Simulation summary

Calculations on cesium tetrafluoroarsenate(III) (CsAsF4) (No. 4) with r2SCAN meta-GGA yield a density of 3.89 g/cc.